{"compound": "reaction H2O* + I* → HI* + OH* on Mo(321) precovered with 6.3 I per nm²", "system": "periodic surface cell of 1.11 square nanometres", "method": "rev-vdW-DF2", "O-H distance in the transition state (breaking bond) [Å]": 1.78, "H-I distance in the transition state (forming bond) [Å]": 1.72, "magnitude of the transition state's imaginary frequency (rigid slab) [cm-1]": 158, "net Bader charge on the adsorbate in the transition state [e]": -0.56, "zero-point correction to the forward barrier [eV]": -0.14}